the gas-phase dissociative ionization e⁻ + MoCp(CO)2 → Mo(CO)2⁺ + Cp + 2 e⁻ was studied in PBE0-D3(BJ)//ωB97X-D3(BJ) (remark: not checked against measurements), where its thermochemical threshold energy at 0 K equals 11.39 eV. Within HISS, As on O's site in alpha-quartz SiO2 (P3221) (net spin 0 μB at charge +1 and 1 μB at charge 0) (remark: the spin is unsure; a lower state was found; such values missed their lab check) is found to have an emission width at 0 K (electron capture at charge +1) of 0.59 eV and an emission width at 0 K (hole capture at charge 0) of 0.54 eV. Within r²SCAN on r²SCAN+rVV10 geometries, 2H-MoSe2 (P63/mmc) with Re on 12.5% of the Mo sites (2.0×10²¹ cm⁻³) (bulk layered crystal, periodic array of neutral dopants, at the undoped r2SCAN+rVV10 lattice, no spin-orbit coupling) (remark: not checked against measurements; the sampled k-points may miss some valleys) is found to have a Fermi level above the conduction band edge (undoped host with as many electrons in jellium) of 0.240 eV. Within RPBE on rescaled r²SCAN geometries, an added fluorine atom in amorphous MoN (in one cell, at the highest saddle of the easiest endless path, with nearby atoms Mo 2.06, Mo 2.07, Mo 2.14, N 2.21, N 2.23, N 2.33, Mo 2.51 Å away, without zero-point energy) (remark: not checked against measurements; for H in metallic glasses such barriers are mostly above the measured ones; a learned potential made the glass) is found to have an activation energy of permeation (per atom, from F2 gas) of 0.20 eV. Within transition-state theory on rev-vdW-DF2//r²SCAN+rVV10, the reaction [C6H6N]* + Ru(EtCp)2 → EtCp* + [C6H6N]Ru(EtCp) (Ru(EtCp)2 = bis(ethylcyclopentadienyl)ruthenium) at a full inhibitor layer of aniline (bound by aniline → C6H6N* + ½ H2; 5.4 per nm²) on Cu (111), bare (1.48 nm² slab cell, gas phase at 10 Pa) (remark: not checked against measurements; a surface atom is drawn up, over an unknown barrier; from a constrained structure, not a true saddle; the final products' energy is unknown; with estimated vibrations) is found to have a log10 of the net rate per site in s⁻¹, ignoring competing reactions (150 °C) of -30.6, a log10 of the net rate per site in s⁻¹, ignoring competing reactions (250 °C) of -24.9 and a log10 of the net rate per site in s⁻¹, ignoring competing reactions (350 °C) of -20.9. The reaction Al-O + HF → Al-F + H-O of one molecule with one Al-O bond in amorphous Zr2Al2O7 (at one 2 Å bond picked as typical, with the attacked Al bonded to 6 O, and the leaving O to 2 Al and 1 Zr at angles of 98° and 126° to the bond, in the product) was studied in r²SCAN+rVV10 (remark: a learned potential made the glass; other bonds change too; the molecule falls apart with no barrier), where its Bader charge of the attacked Al equals 2.52 e, its Bader charge of the leaving O equals -1.44 e, its Bader charge of the molecule's F equals -0.85 e and its Bader charge of the transferred H equals 0.62 e. a free-standing (110) film of 8 cation layers cut from polar orthorhombic (Pca21) Hf0.5Zr0.5O2 (polar axis c, Hf and Zr in alternate planes, with 3 × (O replaced by 2 F) on each face per 37 Å² cell) was studied in one-shot HSE06 on r²SCAN+rVV10 orbitals and geometries (remark: not checked against measurements; it may have no barrier to the lower form; only metastable), where its surface energy (mean of both faces, relative to the crystal and free HF and H2O at 0 K) equals -0.94 J/m², its energy relative to the bulk monoclinic (P21/c) phase and free HF and H2O at 0 K equals -203.8 meV per cation, its energy change from the bare film (per O replaced by 2 F, taking up HF and giving off H2O, negative if favorable) equals -1.941 eV and its change in ionisation energy from the bare film (from the bulk band edge, mean of both faces) equals 3.67 eV. Within rev-vdW-DF2, a PtAl2(100) slab (Fm-3m) (outer planes as cut: Pt/Al2/Pt/Al2 at depths of 0.0/1.5/3.0/4.4 Å) (remark: not checked against measurements) is found to have a surface energy (at mid-range chemical potentials) of 2.08 J/m², a surface energy (Al-poor limit) of 1.91 J/m² and a surface energy (Al-rich limit) of 2.24 J/m².